Calculated properties

1. Mg₃In₂Sn₃ in P-1, substitutional Cd impurity at the Sn site (Cd_Sn) (next to 4 In, 6 Mg and 2 Sn), 1 in 12: PET-OMAD-S (machine-learned potential) energy of substitution 0.12 eV
2. CuHgSeBr in Pmma, In substituting for Hg (site 2 of 2), 1 in 8: DFT-PBEsol energy of substitution 0.22 eV
3. thortveitite (scandium disilicate), substitutional In impurity at the Si site (In_Si), 1 in 8: DFT-PBEsol energy of substitution 7.00 eV
4. ilmenite-type cadmium metastannate, substitutional Ca impurity at the Sn site (Ca_Sn), 1 in 8: DFT-PBEsol energy of substitution 1.49 eV
5. IrAg₂Zn₅ in C2/m, substitutional Fe impurity at the Ir site (Fe_Ir), 1 in 4: DFT-PBEsol energy of substitution 0.98 eV
6. Sn₃Ge₈Si₃ in Cm, substitutional Al impurity at the Ge site (Al_Ge) (site 5 of 8), 1 in 16: DFT-PBEsol (remark: doubtful: it relaxed to a cell whose proportions differ from the given one's by over 8%) energy of substitution 0.14 eV
7. Cr3Si-type Nb₃Pt, substitutional Al impurity at the Pt site (Al_Pt), 1 in 8: DFT-PBEsol energy of substitution 0.40 eV
8. PtAg₅ in P-6m2, substitutional Cu impurity at the Ag site (Cu_Ag) (site 2 of 3), 1 in 20: DFT-PBEsol energy of substitution 0.30 eV
9. Sn₆S₂SeTe₃ in C2/m, substitutional Po impurity at the Te site (Po_Te) (site 2 of 2), 1 in 9: r2SCAN+rVV10 (remark: doubtful: the cell's symmetry or starting geometry may have kept it from a lower structure) energy of substitution 0.37 eV
10. rock salt scandium monosulfide in Fm-3m, Sc-site Na, 1 out of 16: PET-OMat-S (machine-learned potential) energy of substitution 0.53 eV
11. 1T-titanium(IV) sulfide, substitutional Ir impurity at the Ti site (Ir_Ti), 1 in 9: vdW-DF3-opt2 energy of substitution 3.40 eV
12. YScPd4Sn2 in R-3m, In substituting for Sn, 1 in 8: SevenNet-l3i5 (machine-learned potential) energy of substitution 0.03 eV